Formula	Space group	Theory	Elastic Debye temperature [K]
Hf3Ti2In3	Immm	HSE06	284.0
Ti4MnCo	Cmmm	r2SCAN	457.5